Computed values

[PET-OMat-S (machine-learned potential)] Li2Ca2AsP (P-4m2): E_f = -0.97 eV/atom
[OFR2] VZn2Al (P4/mmm): E_f = -0.18 eV/atom
[HSE] NiS (Fm-3m) (remark: doubtful: a missing or small moment may come from starting with too little spin, or none): E_f = -0.24 eV/atom; vs expt.: NiS (millerite, R3m): formation enthalpy -82 kJ/mol (298.15 K)
[LDA] SnCuS2 (Pmna) (remark: doubtful: it includes the strain energy of another functional's geometry): E_f = -0.17 eV/atom
[r²SCAN] Nb2Pd (I4/mcm): E_f = -0.08 eV/atom
[RPA@PBEsol] TaNi5 (F-43m) (remark: doubtful: it includes the strain energy of another functional's geometry): E_f = -0.18 eV/atom
[r²SCAN] Sb2Se5 (C2/c): E_f = -0.02 eV/atom
[r2SCAN+rVV10] Al3As3Si3SeS2 (P31m): E_f = -0.55 eV/atom